First-principles data

Task: estimate the PBEsol on rescaled r²SCAN geometries result for a free-standing 3.99 nm thick (110) film of Nb (Im-3m) (17 atomic layers, 300 K, current along [1-1-1]) (remark: not checked against measurements; a lower magnetic state may have been missed).
Answer: width-normalized ballistic conductance 78.3 G₀/nm, ballistic conductance per unit cross-sectional area 1.54 ×10¹⁵ S/m², ballistic conductance per unit area relative to bulk 0.801 and conductivity relative to bulk at the same constant relaxation time 0.684

Task: estimate the RPBE ΔSCF on r²SCAN+rVV10 geometries result for an N atom (bonded to 2 C and Zr; one of 2 alike) of intact adsorbed Zr(NEtMe)4 on clean Ir(111) (coverage 0.63 per nm²) (remark: its lab check passed, but had no case like this).
Answer: N 1s BE (vs. E_F, one-point calibration to experiment) 397.37 eV

Q: What does r²SCAN with semicore states give for a Zn atom (bonded to 4 O at 1.92 to 2.14 Å) in amorphous In-Ga-Zn-O (In:Ga:Zn = 1:1:4) (defect-free, quenched sample 6) (remark: such values missed their lab check; a learned potential made the glass)?
A: The zinc-67 quadrupolar coupling C_Q is 22.1 MHz.

Task: estimate the HSE06 on r²SCAN geometries result for an O atom (bonded to 1 Ga and 3 Zn; 2.88 Å from the defect) at an O vacancy holding two H (charge 0; as two H on metals; the missing O was bonded to 1 Ga and 3 Zn; nearest metals Ga at 1.8 Å, Zn at 2.0 Å, Zn at 2.7 Å, Zn at 2.8 Å and Zn at 3.1 Å) in Ga-Zn-O in the amorphous phase (Ga:Zn at. ratio 1:5) (remark: such values missed their lab check; a learned potential made the glass).
Answer: ¹⁷O QCC (C_Q) -1.68 MHz

Task: estimate the DD-r²SCAN result for a Sb(Ge)-F(i) pair in germanium-I (in its lowest form at each charge).
Answer: relaxation volume in charge state 0 17.1 Å3, biaxial strain coefficient of the formation energy, (001) plane, tensile strain positive, charge state q = 0 -103 meV/% and formation energy change per unit tensile strain under [110] uniaxial stress, defect charge 0 -50 meV/%

Q: What does PBEsol on HSE06 geometries give for an Au(Si)-Li(i) pair in diamond cubic elemental silicon (Fd-3m, cubic) (charge +1, spin 3/2, about C3v symmetry, nucleus: Si with 3 Si at 2.35 to 2.38 Å, 1 Au at 2.47 Å and 1 Li at 2.77 Å, 2.47 Å from the atom with the most spin, mean of 3 alike) (remark: the ground state is unsure)?
A: The atomic spin population (Voronoi partitioning) is 0.214 electrons.

Task: estimate the PBE0-D3(BJ)/SMD//B3LYP-D4 result for the aqueous cleavage of the Si-O bond of SiH(CH3)2-OSiH3 (a cluster model of a silylated oxide or low-k film) by HF2⁻ (3 further explicit waters, etchant at 1 mol/L, associative path) (remark: this method missed its lab check).
Answer: G_rel of the reactant complex (RC) at 25 °C, with the infinitely separated reactants set to zero 32.0 kJ mol⁻¹, G(TS1) − G(separated reactants) for Si–F formation at 25 °C 84.9 kJ mol⁻¹, Gibbs energy of the addition intermediate at 25 °C measured from the isolated reactants 55.9 kJ mol⁻¹, Gibbs free energy of TS2 (Si–O bond cleavage with H transfer) relative to the separated reactants at 25 °C 70.4 kJ mol⁻¹ and ΔG_PC relative to isolated reactants (T = 25 °C) 32.4 kJ mol⁻¹

Task: estimate the rev-vdW-DF2 result for the reaction Mo(PF3)6* → Mo(PF3)5* + PF3* on Si-terminated tetragonal MoSi2(112) precovered with 1.8 PF3 per nm² (1.65 nm² cell) (remark: this method missed its lab check on clean surfaces' barriers; counts from the reactant's rearranged layer).
Answer: saddle-point energy with respect to the gaseous reactant 0.57 eV and ΔΔE_TS (covered − clean, each vs. gas phase) -0.26 eV

Q: What does r²SCAN on HSE06 geometries give for C on O's site next to La on Zr's site in HfZrO4 (Pc) (polar orthorhombic phase, Hf and Zr in alternate (001) planes, charge 0, spin 1/2, on the O site with 1 Hf and 2 Zr at a mean 2.11 Å, about C1 symmetry, nucleus: Zr with 7 O at 2.00 to 2.45 Å and 1 C at 2.18 Å, 2.18 Å from the atom with the most spin) (remark: the isotropic part is numerically unsure by about 3 MHz; the isotropic part lacks core polarization; in a test radical the isotropic part was over 25% off the all-electron value)?
A: The isotropic ⁹¹Zr HFCC is -7.90 MHz.

Task: estimate the ωB97X-D3(BJ) result for the transition state for the gas-phase protolysis reaction MoO(NH2)2Cl2 + NH3 → MoO(NH2)3Cl + HCl (singlet path, step 2 of 2).
Answer: Mo-Cl internuclear distance for the bond broken in going from reactants to products 3.91 Å, MBO(Mo–Cl) for the bond broken during the reaction 0.05, H-N internuclear distance for the bond broken in going from reactants to products 1.46 Å, MBO(H–N) for the bond broken during the reaction 0.26, r_Mo–N (bond formed during the reaction) 2.06 Å and Mayer bond order (MBO) of the Mo–N bond created during the reaction 0.86

Task: estimate the r2SCAN result for an O atom (bonded to 1 In and 2 Ga; 2.56 Å from the defect) at an O vacancy (charge +2; the missing O was bonded to 4 In; nearest metals In at 2.3 Å, In at 2.4 Å, In at 2.5 Å, In at 2.6 Å and Ga at 3.5 Å) in amorphous In-Ga-Zn-O (In:Ga:Zn = 3:1:2) (remark: not checked against measurements; a learned potential made the glass; without the cell's charged background, about 0.2 eV higher per unit of positive charge; with the core hole its sign may differ).
Answer: initial-state contribution to the O 1s binding energy shift from the average over O atoms in the defect-free film 0.74 eV and initial-state O 1s core-level shift (CLS) from the same atom's binding energy in the pristine structure 0.62 eV

Task: estimate the BEEF-vdW on rev-vdW-DF2 geometries result for an ordered monolayer of the phosphonic acid C12H24F3O3P (R-PO(OH)2 → RPO3H* + ½ H2, R = 12,12,12-trifluorododecyl) on clean Rh(111) (remark: not checked against measurements; a small difference, which magnifies errors).
Answer: differential reaction energy per molecule from 3.22 to 4.02 molecules/nm² (negative = favorable) -1.2 eV and differential reaction energy per molecule from 4.02 to 4.60 molecules/nm² (negative = favorable) -1.6 eV

Q: What does HSE06 + one-dimensional multiphonon theory give for a Si(As)-V(Ga) pair in ZB gallium monoarsenide (net spin 1 μB at charge -1 and 0 μB at charge -2) (remark: one charge is never the lowest (negative U); from an extrapolated curve; other routes probably dominate; such values missed their lab check badly, and real capture can be far faster)?
A: The direct multiphonon hole capture cross-section at room temperature, charge state -2 is 3.5e-17 cm², the direct multiphonon hole capture cross-section at 150 K, charge state -2 is 1.2e-18 cm², the direct multiphonon hole capture cross-section at 450 K, charge state -2 is 3.4e-16 cm², the nonradiative hole capture coefficient at room temperature, direct multiphonon emission, for a centre initially in charge state -2 is 5.4e-10 cm³/s and the local Arrhenius activation energy of the cross-section for capturing a hole at charge -2, near 300 K is 0.15 eV.

Q: What does rev-vdW-DF2 give for the band of the Si-O stretch of OH bonded to Hf and Si (one mode per cell) at the reacting site before the step O-HfI3* + NH3 → O-HfI2(NH2)* + HI (earlier: HfI4 binds at O-H and loses I as HI) on SiO2(101) (α-cristobalite, 4.9 single silanols/nm²) (1.6 nm² cell)?
A: The mean bond distance of the stretching bonds is 1.692 Å.

Task: estimate the r2SCAN result for TaAl3 (I4/mmm) (D022 structure, under a constant hydrostatic tension of 2 GPa, in tension along [001], other stresses relaxed, stress and strain counted from the hydrostatic state) (remark: past the first instability in r2SCAN).
Answer: lateral strain normal to both the tensile axis and [100] at 30% elongation -1.8 %

Task: estimate the r2SCAN result for (Si, Ti)-codoped t-ZrO2 (P42/nmc) with dopants on 3.12% and 3.12% of cation sites, respectively (stress-free, one quasi-random Zr30SiTiO64 cell) (remark: not checked against measurements).
Answer: mean optical dielectric constant 5.04

Task: estimate the LAK on r²SCAN geometries result for a Zn atom (bonded to 4 O; 3.67 Å from the defect) at an O vacancy holding two H (charge +2; as one H on metal and a hydroxyl; the missing O was bonded to 2 In, 1 Ga and 1 Zn; nearest metals In at 2.2 Å, Zn at 2.2 Å, In at 2.3 Å, Ga at 2.3 Å and In at 3.4 Å) in amorphous In-Ga-Zn-O (In:Ga:Zn = 5:1:3) (remark: such values missed their lab check; a learned potential made the glass).
Answer: zinc-67 quadrupolar coupling C_Q -28.3 MHz

Q: What does HSE06 give for a N(O)-V(O) pair in beta-gallium sesquioxide (C2/m, monoclinic) (on the O site with 3 Ga neighbours at a mean 1.91 Å and the O site with 4 Ga neighbours at a mean 2.01 Å, net spin 1 μB at charge 0 and 0 μB at charge -1, in a metastable form at charge -1) (remark: one charge is never the lowest (negative U))?
A: The configuration-coordinate difference ΔQ between the q = 0 and q = -1 equilibrium geometries is 3.57 amu^½ Å and the maximum atomic displacement between charge states 0 and -1 is 0.33 Å.

Task: estimate the BEEF-vdW on rescaled rev-vdW-DF2 geometries result for C49-TiSi2(021), Si-terminated, with one Si at 5.4 Å depth replaced by Hf (axes a < c < b) (remark: the same calculation in rev-vdW-DF2 missed its lab check on pure metals; the real surface would probably be partly covered by its own adatoms).
Answer: reaction energy ΔE for host + Hf(s) → Hf-substituted host + Si(s) 1.34 eV

Task: estimate the ωB97M-V/SMD//B3LYP-D4 result for OH⁻-induced Si–N bond scission at the Si(NH2)2-NH unit of the silicon nitride model ring Si(NH2)2NH(SiH2NH)3 in water (3 further explicit waters, etchant at 1 mol/L, associative path) (remark: this method missed its lab check; ωB97M-V's Si-N barriers are far below those from measured etch rates).
Answer: gas-phase electronic contribution to ΔG‡ at 25 °C -36.1 kJ mol⁻¹, implicit solvation contribution to the free energy barrier at 25 °C 37.3 kJ mol⁻¹, ΔZPE term of the free-energy barrier ΔG‡ at 25 °C 10.8 kJ mol⁻¹, thermal enthalpy correction to ΔG‡ (excluding ZPE) at 25 °C -5.4 kJ mol⁻¹ and entropic contribution (−TΔS‡) to the Gibbs free energy of activation at 25 °C 67.1 kJ mol⁻¹

Task: estimate the r²SCAN on r²SCAN+rVV10 geometries result for the reaction Ge-Se + NH3 → Ge-NH2 + H-Se of one molecule with one Ge-Se bond in amorphous GeSe (at one 2.4 Å bond picked as typical, with the attacked Ge bonded to 4 Se, and the leaving Se to 2 Ge at an angle of 98° to the bond) (remark: the same calculation in r2SCAN+rVV10 missed its lab check on reaction energies; a learned potential made the glass).
Answer: net reaction energy E_rxn (reference: molecule in vacuum and empty glass matrix, negative values favorable) 1.51 eV

Q: What does PBEsol ΔSCF on r²SCAN geometries give for Rh(i) in wurtzite gallium mononitride (charge -1, atom: Ga with 4 N at 1.93 to 2.01 Å and 1 Rh at 2.49 Å, 2.5 Å from the defect) (remark: such values missed their lab check, which had only other elements)?
A: The Ga 2p core-level shift relative to the perfect crystal is -0.82 eV.

Task: estimate the r²SCAN on r²SCAN+rVV10 geometries result for an O atom (bonded to C and Si; accepting an H bond from O) of intact adsorbed Si(nPr)(OMe)3 on hydroxylated anatase TiO2(001), with 4.7 terminal OH per nm² (coverage 0.78 per nm²) (remark: the real surface's full reconstruction is left out).
Answer: net Bader charge of the oxygen atom in the ground state -1.39 e, q_Bader(O) with the core hole (hole charge included) -0.79 e and Bader electrons gained by the adsorbate upon core-hole creation (overestimates the charge transfer) 0.16

Task: estimate the LAK on r²SCAN geometries result for an O atom (bonded to 4 Zn; 2.93 Å from the defect) at interstitial H (charge -1; as H on metal; nearest metals Zn at 1.6 Å, Zn at 1.6 Å, Ga at 3.0 Å, Zn at 3.5 Å and Zn at 3.6 Å) in Ga-Zn-O in the amorphous phase (Ga:Zn at. ratio 1:2) (remark: such values missed their lab check; a learned potential made the glass; usually not the lowest form at this charge; includes a lasting rearrangement of the glass).
Answer: ¹⁷O QCC (C_Q) -1.40 MHz